| compound | case | functional | remark | Zn 1s BE shift (initial state only) vs. mean Zn BE of the defect-free film [eV] | initial-state ΔBE(Zn 1s) vs. the same atom without the defect [eV] |
|---|---|---|---|---|---|
| amorphous indium zinc oxide with an atomic In:Zn ratio of 1:2 | Zn atom (bonded to 5 O; to 4 O without the defect; 3.01 Å from the defect) at an O vacancy (charge +2; the missing O was bonded to 2 In and 2 Zn; nearest metals Zn at 1.9 Å, In at 1.9 Å, Zn at 2.0 Å, In at 2.5 Å and Zn at 3.0 Å) | r²SCAN | not checked against measurements; a learned potential made the glass; without the cell's charged background, about 0.2 eV higher per unit of positive charge; with the core hole its sign may differ | -0.15 | -0.31 |
| amorphous phase of InGaZnO₄ (3 K/ps quench) | Zn atom (bonded to 4 O; 3.96 Å from the defect) at an O vacancy with one H 2.9 Å away (charge -1; as H on metal; the missing O was bonded to 3 In; the metals nearest to the vacant site are In at 1.9 Å, In at 1.9 Å, In at 2.0 Å, Zn at 2.9 Å and Ga at 3.5 Å) | r²SCAN | not checked against measurements; a learned potential made the glass; metals trap two of the electrons, and in HSE06 such forms are almost never as stable as charge +1; includes a lasting rearrangement of the glass; without the cell's charged background, about 0.2 eV higher per unit of positive charge; with the core hole its sign may differ | -0.15 | 0.13 |
| amorphous indium zinc oxide with an atomic In:Zn ratio of 1:3 | Zn atom (bonded to 4 O; 2.71 Å from the defect) at an O vacancy (charge +2; the missing O was bonded to 1 In and 3 Zn; nearest metals Zn at 2.3 Å, In at 2.3 Å, Zn at 2.6 Å, Zn at 2.7 Å and Zn at 2.7 Å) | r²SCAN | not checked against measurements; a learned potential made the glass; without the cell's charged background, about 0.2 eV higher per unit of positive charge; with the core hole its sign may differ | 0.15 | 0.30 |